At the DFT-r2SCAN level, Sr4Al6O13 (space group I-43m, No. 217) shows a shear elastic modulus of 29 GPa and an E of 80 GPa.

According to DFT-r2SCAN, the (0001) surface of Ce2Ta2C3 (space group R-3m) has a work function Φ of 3.51 eV.

At the r2SCAN0 level, Er8AuAl7O24 (space group P-1, No. 2) (remark: 4f moments left out) shows a net magnetization of 0.00 Bohr magnetons per atom.

According to DFT-r2SCAN, Hf3Nb4N8 (space group P63/mmc) has a compression modulus of 277 GPa.